ordered In0.75Al1.25O3 (space group Ia-3d), H at an interstitial site
functional: r²SCAN, against HSE06's band edges
defect formation energy of the +1 hydrogen interstitial at the valence band edge with respect to gaseous H2: -1.91 eV

InAlO3 (space group Pnma), interstitial H
functional: r²SCAN, against HSE06's band edges
defect formation energy of the +1 hydrogen interstitial at the valence band edge with respect to gaseous H2: -2.44 eV

orthorhombic perovskite sodium tantalate (space group Pnma), H at an interstitial site
functional: r²SCAN, against HSE06's band edges
defect formation energy of the +1 hydrogen interstitial at the valence band edge with respect to gaseous H2: -2.09 eV

Be2Si2C3 (space group P-4m2), interstitial H
functional: r²SCAN, against HSE06's band edges
defect formation energy of the +1 hydrogen interstitial at the valence band edge with respect to gaseous H2: 0.57 eV

Cd3BeO4 (space group Pmn2_1), H at an interstitial site
functional: r²SCAN, against HSE06's band edges
defect formation energy of the +1 hydrogen interstitial at the valence band edge with respect to gaseous H2: -1.34 eV